First-principles data

We ran transition-state theory on optB88-vdW//r2SCAN+rVV10 on trimethylaluminium adsorbed on bare Mo(110) surface (slab cell with a surface area of 1.12 nm²) (remark: not checked against measurements; a lower, reacted state exists) and found that its Arrhenius activation energy of molecular desorption at 250 °C is 1.74 eV, its log10 of the rate coefficient for molecular desorption in s⁻¹ at 150 °C is -1.2, its log10 of the rate coefficient for molecular desorption in s⁻¹ at 250 °C is 2.8, its log10 of the rate coefficient for molecular desorption in s⁻¹ at 350 °C is 5.5 and its log10 of the rate coefficient for molecular desorption in s⁻¹ at 450 °C is 7.4.
When WCl5 adsorbed on a full inhibitor layer of bis(dimethylamino)dimethylsilane (bound by SiMe2(NMe2)2 + H* → SiC4H12N* + C2H7N; 2.1 per nm²) on a-SiO2 with an OH site density of 4.1 sites/nm² (slab cell with a surface area of 1.45 nm²) is calculated with transition-state theory on optB88-vdW//r2SCAN+rVV10 (remark: not checked against measurements; one patch of a glass that a learned potential made; the slab has a lower form; with estimated vibrations), the Arrhenius activation energy of molecular desorption at 400 °C is 1.01 eV, the log10 of the rate coefficient for molecular desorption in s⁻¹ at 250 °C is 7.3, the log10 of the rate coefficient for molecular desorption in s⁻¹ at 400 °C is 9.5 and the log10 of the rate coefficient for molecular desorption in s⁻¹ at 550 °C is 10.9.